compound; symmetry; functional; result
iron tetranitride; Fd-3m, no. 227; DFT-r2SCAN; calculated Eg 0.00 eV
La3InS6; Pnn2, no. 34; DFT-r2SCAN; "electronic contribution to the dielectric constant 6.98; lowest optical phonon frequency ω_opt(Γ) 30 1/cm; frequency of the highest optical mode at the Γ point (LO–TO splitting included) 371 1/cm; mean wavenumber of the polar vibrational modes 91 1/cm"
CaRu3B2; P6/mmm, no. 191; DFT-PBEsol; enthalpy of formation -0.25 eV per atom
bromine trichloride; P21, no. 4; the Bethe-Salpeter equation (on r²SCAN's bands); "BSE-calculated electron–hole binding energy of the lowest-lying spin-singlet exciton 1.281 eV; energy of the first bright exciton relative to the lowest singlet exciton 466 meV; total oscillator strength density of the lowest-lying bright exciton 0.29 per nm³; oscillator strength of the first bright exciton along its strongest polarization direction 0.9 per nm³; exciton singlet–triplet splitting 585.0 meV"